DFT results

V_O near the SiO₂/4H-SiC(11̄00) interface (5.5 Å into the amorphous SiO2 from interface 2, at a site bonded to 2 Si) was studied in TASK (remark: one site in one model; one charge is only metastable; the same calculation in HSE06 missed its lab check), where its Fermi level above the 4H-SiC VBM at which charge states +1 and 0 have equal formation energy equals -0.18 eV.